With r2SCAN+rVV10, we obtain for Y3SbS (space group Pnma) a D(E_F) of 0.41 per eV per atom.
Calculations on Ag2InS3 (space group Cc) with r2SCAN yield a D(E_F) of 0.57 per eV per atom.
With r2SCAN, we obtain for La6AgAu5 (space group Immm) a D(E_F) of 0.79 per eV per atom.
With r2SCAN+rVV10, we obtain for La2GeSe (space group P4/mmm) a D(E_F) of 0.23 per eV per atom.
Calculations on CuPd4Se8 (space group R-3m) with r2SCAN yield a D(E_F) of 0.30 per eV per atom.
With r2SCAN, we obtain for CaLa2Ag9 (space group R-3m) a D(E_F) of 0.63 per eV per atom.
Calculations on Ba4BiS2 (space group Cmcm) with r2SCAN+rVV10 yield a D(E_F) of 0.087 per eV per atom.
With r2SCAN+U, we obtain for Ba2Sr2Fe4O11 (space group Cmmm) a D(E_F) of 0.093 per eV per atom.
With r2SCAN, we obtain for MgInGa14 (space group Amm2) a D(E_F) of 0.39 per eV per atom.
With r2SCAN, we obtain for YScIn2 (space group Fm-3m) a D(E_F) of 0.38 per eV per atom.
With r2SCAN+rVV10, we obtain for NbOsTe4 (space group Pmn21) a D(E_F) of 0.38 per eV per atom.
With r2SCAN, we obtain for La2Co3Sn5 (space group Ibam) a D(E_F) of 0.54 per eV per atom.